First-principles data

| Crystal | Space group | Theory | net spin moment [μB per atom] |
|---|---|---|---|
| rhombohedral ThLaS2 | R-3m, rhombohedral | DFT-r2SCAN | 0.00 |